Hf-site Ga near the a-HfO2/a-InGa3Zn2O8 interface (5.8 Å into the amorphous HfO2 from interface 2, at a site bonded to 7 O) was studied in HISS (remark: one site in one model; includes a wider rearrangement of the stack; involves a charge at which the stack's own anions bond to each other; the same calculation in HSE06 missed its lab check), where its thermodynamic charge-state transition energy (+1/-1) measured from the valence band top of amorphous InGa3Zn2O8 equals 1.59 eV.
Within DFT-HSE06, Al-site Zn near the a-Al2O3/a-InGa3Zn2O8 interface (1.3 Å into the amorphous Al2O3 from interface 2, at a site bonded to 4 O) (remark: one site in one model; the glass itself may hold the carrier; involves a charge at which the stack's own anions bond to each other; a charge may be bound only by the small cell; this method missed its lab check) is found to have a thermodynamic charge-state transition energy (+1/0) measured from the valence band top of amorphous InGa3Zn2O8 of 0.88 eV, a trap depth below the conduction band of amorphous InGa3Zn2O8, +1/0 transition of 1.98 eV, a thermodynamic charge-state transition energy (+1/0) measured from the valence band top of amorphous Al2O3 of 0.53 eV and a trap depth below the conduction band of amorphous Al2O3, +1/0 transition of 4.91 eV.